DFT results

## Ag$_{2}$MgSc$_{2}$ (P4/mbm)
DFT (r2SCAN) results
E$_{form}$: -0.21 eV per atom

## Co$_{4}$Hf$_{5}$Pt (P4/mmm)
DFT (r2SCAN) results
E$_{form}$: -0.53 eV per atom

## ScY$_{2}$Zn (Imm2)
DFT (r2SCAN) results
E$_{form}$: -0.17 eV per atom

## ordered Mg$_{2}$PtGa$_{0.5}$Al$_{0.5}$ (P-6m2)
DFT (r2SCAN) results
E$_{form}$: -0.73 eV per atom

## Al$_{2}$Pt$_{3}$Rh (Pmc2$_{1}$)
DFT (r2SCAN) results
E$_{form}$: -0.87 eV per atom

## Al$_{12}$Mg$_{16}$Zn (Cm)
DFT (r2SCAN) results
E$_{form}$: -0.02 eV per atom

## Au$_{6}$Cu$_{5}$Ge (Cmmm)
DFT (r2SCAN) results
E$_{form}$: 0.01 eV per atom

## Ag$_{3}$Mg$_{2}$Y (P4/mmm)
DFT (r2SCAN) results
E$_{form}$: -0.23 eV per atom

## S$_{6}$Ta$_{3}$Ti (P6$_{3}$22)
DFT (r2SCAN) results
E$_{form}$: -1.41 eV per atom

## Br$_{6}$CdRbRh (P312)
r²SCAN+rVV10 results
E$_{form}$: -1.00 eV per atom

## C14H14CdN2O5S2 (C2/c)
r²SCAN+rVV10 results
E$_{form}$: -0.33 eV per atom

## Ti2Fe3Ir (P63/mmc)
DFT (r2SCAN) results
E$_{form}$: -0.35 eV per atom

## MoVW (C2/m)
DFT (r2SCAN) results
E$_{form}$: -0.11 eV per atom

## Cl$_{6}$PaTl (R-3)
r²SCAN+rVV10 results
E$_{form}$: -1.96 eV per atom

## Ba$_{2}$CuF$_{14}$Fe$_{2}$Zn (C2/c)
r²SCAN+U results
E$_{form}$: -3.00 eV per atom

## AlZnZr$_{6}$ (P4/mmm)
DFT (r2SCAN) results
E$_{form}$: -0.22 eV per atom

## BaGa$_{3}$Ni (Cmcm)
DFT (r2SCAN) results
E$_{form}$: -0.41 eV per atom

## Al$_{16}$Hf$_{6}$Ir$_{7}$ (Fm-3m)
DFT (r2SCAN) results
E$_{form}$: -0.90 eV per atom

## AgNb$_{3}$S$_{6}$ (P6$_{3}$/mcm)
DFT (r2SCAN) results
E$_{form}$: -1.12 eV per atom

## CaCoLaO$_{4}$ (I4mm)
r²SCAN+U results
E$_{form}$: -2.73 eV per atom

## NbV2 (Fd-3m)
DFT (r2SCAN) results
E$_{form}$: -0.05 eV per atom

## La2IrPt4Ga3 (P-4m2)
DFT (r2SCAN) results
E$_{form}$: -0.91 eV per atom

## Cl$_{2}$F$_{2}$RbTl (Cmcm)
r²SCAN+rVV10 results
E$_{form}$: -1.94 eV per atom

## SrCuNpS3 (Cmcm)
DFT (r2SCAN) results
E$_{form}$: -1.82 eV per atom

## AsFHfO$_{4}$ (C2/m)
DFT (r2SCAN) results
E$_{form}$: -2.63 eV per atom

## La$_{4}$Se$_{5}$Y (I4/m)
r²SCAN+rVV10 results
E$_{form}$: -2.22 eV per atom

## C$_{22}$H$_{28}$F$_{2}$O$_{9}$ (C2)
r²SCAN+rVV10 results
E$_{form}$: -0.42 eV per atom

## Ca$_{2}$PSbZn (P2$_{1}$/m)
r²SCAN+rVV10 results
E$_{form}$: -1.01 eV per atom

## Cu$_{6}$GaPd$_{12}$ (R-3)
DFT (r2SCAN) results
E$_{form}$: -0.16 eV per atom

## CsRbSnZn (P2$_{1}$/m)
DFT (r2SCAN) results
E$_{form}$: -0.25 eV per atom

## BaCu2SbAs (P4/nmm)
DFT (r2SCAN) results
E$_{form}$: -0.57 eV per atom

## Ta$_{3}$Zn$_{4}$ (I4/mmm)
DFT (r2SCAN) results
E$_{form}$: -0.04 eV per atom